Calculated properties

GGA-PBEsol predicts that HfTi3Si3Ge [Pm] has a mean bond length between the Hf site and its 7 nearest neighbours of 2.705 Å.